* CsAgO2 (space group Cmcm): HSE06 calculated Eg^dir 3.07 eV